RPBE//rev-vdW-DF2 gives the reaction Mo(CH2CHCH2)Cp(CO)2(g) + 1/8 (CH3)3CNH2(g) → Mo(s) + 11/4 CH3CCH(g) + 1/8 CH3CN(g) + 2 CO(g) (remark: this method missed its lab check, putting depositions too far uphill) an electronic reaction energy of 5.40 eV, a reaction free energy with each gas at 1 bar (200 °C) of 2.00 eV, a reaction free energy with each gas at 1 bar (300 °C) of 1.36 eV and a reaction free energy with each gas at 1 bar (400 °C) of 0.72 eV.
optB88-vdW//rev-vdW-DF2 gives the reaction 4/3 AlH3(N(CH3)3)(g) + IrCl(CO)3(g) → IrAl(s) + 1/3 AlCl3(g) + 4/3 N(CH3)3(g) + 3 CO(g) + 2 H2(g) (remark: this method missed its lab check, putting depositions too far uphill) an electronic reaction energy of -0.72 eV, a reaction free energy with each gas at 1 bar (200 °C) of -3.55 eV, a reaction free energy with each gas at 1 bar (300 °C) of -4.09 eV and a reaction free energy with each gas at 1 bar (400 °C) of -4.63 eV.
r2SCAN+rVV10//rev-vdW-DF2 gives the reaction 1.321 TaSi2(s) + TaF5(g) → 0.4643 Ta5Si3(s) + 5/4 SiF4(g) (remark: this method missed its lab check, putting depositions too far uphill) an electronic reaction energy of -1.69 eV, a reaction free energy with each gas at 1 bar (200 °C) of -1.68 eV, a reaction free energy with each gas at 1 bar (300 °C) of -1.68 eV and a reaction free energy with each gas at 1 bar (400 °C) of -1.68 eV.
optB88-vdW//rev-vdW-DF2 gives the reaction 2 NiCp2(g) + SiH4(g) → Ni2Si(s) + 4 CpH(g) (remark: this method missed its lab check, putting depositions too far uphill) an electronic reaction energy of -3.43 eV, a reaction free energy with each gas at 1 bar (200 °C) of -3.93 eV, a reaction free energy with each gas at 1 bar (300 °C) of -4.08 eV and a reaction free energy with each gas at 1 bar (400 °C) of -4.22 eV.
optB88-vdW//rev-vdW-DF2 gives the reaction Ni(CH2CHCH2)2(g) + 2 SiH3CH3(g) → NiSi2(s) + 2 CH3CHCH2(g) + H2(g) + 2 CH4(g) (remark: this method missed its lab check, putting depositions too far uphill) an electronic reaction energy of -3.26 eV, a reaction free energy with each gas at 1 bar (200 °C) of -4.18 eV, a reaction free energy with each gas at 1 bar (300 °C) of -4.41 eV and a reaction free energy with each gas at 1 bar (400 °C) of -4.64 eV.
RPBE//rev-vdW-DF2 gives the reaction 1/2 [RuF5]2(g) + 5/2 N2H4(g) → Ru(s) + 5/2 NHNH(g) + 5 HF(g) (remark: this method missed its lab check, putting depositions too far uphill) an electronic reaction energy of -0.44 eV, a reaction free energy with each gas at 1 bar (200 °C) of -3.92 eV, a reaction free energy with each gas at 1 bar (300 °C) of -4.55 eV and a reaction free energy with each gas at 1 bar (400 °C) of -5.19 eV.
optB88-vdW//rev-vdW-DF2 predicts that the reaction RuH2(PF3)4(g) + 3 [AlH(CH3)2]2(g) → RuAl6(s) + 4 PF3(g) + 4 H2(g) + 12 CH3(g) (remark: this method missed its lab check, putting depositions too far uphill) has an electronic reaction energy of 23.75 eV, a reaction free energy with each gas at 1 bar (200 °C) of 11.74 eV, a reaction free energy with each gas at 1 bar (300 °C) of 9.56 eV and a reaction free energy with each gas at 1 bar (400 °C) of 7.40 eV.
r2SCAN+rVV10//rev-vdW-DF2 gives the reaction CoCp(CO)2(g) + 4 SiH2I2(g) → CoSi2(s) + CpH(g) + 2 SiI4(g) + 2 CO(g) + 7/2 H2(g) (remark: this method missed its lab check, putting depositions too far uphill) an electronic reaction energy of 0.16 eV, a reaction free energy with each gas at 1 bar (200 °C) of -1.68 eV, a reaction free energy with each gas at 1 bar (300 °C) of -2.03 eV and a reaction free energy with each gas at 1 bar (400 °C) of -2.37 eV.
optB88-vdW//rev-vdW-DF2 gives the reaction Pt(CH3)2(cod)(g) + SiH2I2(g) → PtSi(s) + 4 C2H2(g) + 3 H2(g) + 2 CH3(g) + 2 I(g) (cod: 1,5-cyclooctadiene) (remark: this method missed its lab check, putting depositions too far uphill) an electronic reaction energy of 14.84 eV, a reaction free energy with each gas at 1 bar (200 °C) of 7.52 eV, a reaction free energy with each gas at 1 bar (300 °C) of 6.21 eV and a reaction free energy with each gas at 1 bar (400 °C) of 4.90 eV.
rev-vdW-DF2 gives the reaction Ta(CH3O)5(g) + 4 [Al(N(CH3)2)3]2(g) → Al3Ta(s) + 5 Al(N(CH3)2)2(CH3O)(g) + 14 CH3NCH2(g) + 7 H2(g) (remark: this method missed its lab check, putting depositions too far uphill) an electronic reaction energy of 26.79 eV, a reaction free energy with each gas at 1 bar (200 °C) of 7.56 eV, a reaction free energy with each gas at 1 bar (300 °C) of 4.13 eV and a reaction free energy with each gas at 1 bar (400 °C) of 0.69 eV.
r2SCAN+rVV10//rev-vdW-DF2 gives the reaction 27/4 CoSi2(s) + Co(CO)3(NO)(g) → 1/4 Si3N4(s) + 31/4 CoSi(s) + 2 SiO2(s) + 3 SiC(s) (remark: this method missed its lab check, putting depositions too far uphill) an electronic reaction energy of -17.57 eV, a reaction free energy with each gas at 1 bar (200 °C) of -15.63 eV, a reaction free energy with each gas at 1 bar (300 °C) of -15.24 eV and a reaction free energy with each gas at 1 bar (400 °C) of -14.85 eV.
RPBE//rev-vdW-DF2 predicts that the reaction RuH2(PF3)4(g) + SiH3CH3(g) → RuSi(s) + 4 PF3(g) + 2 H2(g) + CH4(g) (remark: this method missed its lab check, putting depositions too far uphill) has an electronic reaction energy of 0.13 eV, a reaction free energy with each gas at 1 bar (200 °C) of -3.47 eV, a reaction free energy with each gas at 1 bar (300 °C) of -4.15 eV and a reaction free energy with each gas at 1 bar (400 °C) of -4.83 eV.
optB88-vdW//rev-vdW-DF2 predicts that the reaction Rh(acac)3(g) + 9 HCHO(g) → Rh(s) + 9/2 C2H4(g) + 15 CO(g) + 21/2 H2(g) (acac: acetylacetonate) (remark: this method missed its lab check, putting depositions too far uphill) has an electronic reaction energy of 13.40 eV, a reaction free energy with each gas at 1 bar (200 °C) of -2.87 eV, a reaction free energy with each gas at 1 bar (300 °C) of -5.70 eV and a reaction free energy with each gas at 1 bar (400 °C) of -8.53 eV.
optB88-vdW//rev-vdW-DF2 predicts that the reaction of gaseous MoCl5 with 13/4 SiH4(g) to give solid MoSi2, 5/4 SiCl4(g) and 13/2 H2(g) (remark: this method missed its lab check, putting depositions too far uphill) has an electronic reaction energy of -4.42 eV, a reaction free energy with each gas at 1 bar (200 °C) of -6.08 eV, a reaction free energy with each gas at 1 bar (300 °C) of -6.38 eV and a reaction free energy with each gas at 1 bar (400 °C) of -6.70 eV.
r2SCAN+rVV10//rev-vdW-DF2 gives the reaction 12 TiAl(s) + Al(CH3)2Cl(g) → 13/2 TiAl2(s) + 1/2 TiCl2(s) + 3 TiH2(s) + 2 TiC(s) (remark: this method missed its lab check, putting depositions too far uphill) an electronic reaction energy of -7.45 eV, a reaction free energy with each gas at 1 bar (200 °C) of -6.08 eV, a reaction free energy with each gas at 1 bar (300 °C) of -5.72 eV and a reaction free energy with each gas at 1 bar (400 °C) of -5.37 eV.
RPBE//rev-vdW-DF2 predicts that the reaction Ti(N(CH3)2)2Cl2(g) + 3/2 [AlI3]2(g) + 7/2 H2(g) → TiAl(s) + 2 AlCl(g) + 2 CH3NCH2(g) + 9 HI(g) (remark: this method missed its lab check, putting depositions too far uphill) has an electronic reaction energy of 14.46 eV, a reaction free energy with each gas at 1 bar (200 °C) of 8.77 eV, a reaction free energy with each gas at 1 bar (300 °C) of 7.75 eV and a reaction free energy with each gas at 1 bar (400 °C) of 6.73 eV.